[r2SCAN+rVV10] AsTe5 in Cmmm: ωp = 6.30 eV, Fermi-surface rms average of vF = 9.37 ×10⁵ m/s, λ × ρ0 = 13.6 ×10⁻¹⁶ Ω m², min. plasma freq. = 3.86 eV, largest principal value of ωp = 9.44 eV, resistivity × MFP along the best axis = 7.56 ×10⁻¹⁶ Ω m²
[r2SCAN] Ca3Sc2TaN6 in C2/m: elastic tensor component C44 = 104 GPa, elastic tensor component C55 = 105 GPa, elastic tensor component C66 = 115 GPa, elastic tensor component C15 = -7.3 GPa, elastic tensor component C25 = 9.0 GPa, elastic tensor component C35 = 0.7 GPa
[r2SCAN] Ca₃Al₂Ge₂ in C2/m: spectral position of the reflectivity minimum = 570 nm, reflectance R(λ_dip) = 42 %
[r2SCAN+U+rVV10 shifted to the HSE06 gap] Cs₂CaMnI₆ in P3̄m1: zero-frequency electronic refractive index = 1.94, optical permittivity ε_opt = 3.74, refractive index n (λ = 589 nm) = 2.00, long-wavelength Δn = 0.001, birefringence Δn at 589 nm = 0.001, Abbe coefficient = 22